GGA-PBE run on In4C3N [Pm-3m] (remark: doubtful: it includes the strain energy of another functional's geometry) finished: formation energy per atom = 1.18 eV atom⁻¹
RPBE run on silicon carbide [P63/mmc] finished: density of states N(E) averaged over approximately EF ± 0.2 eV = 0.122 states/eV per atom